At the PET-OMAD-S (machine-learned potential) level, InGa2N3 (P3m1) shows a mean atomic volume of 12.7 Å³/atom.